* HfZr₂Ni₃Ga₃ in No. 38: MS-B86bl (remark: doubtful: it includes the strain energy of another functional's geometry) energy of mixing from HfNiGa and ZrNiGa in the P-62m structure 0.656 meV/atom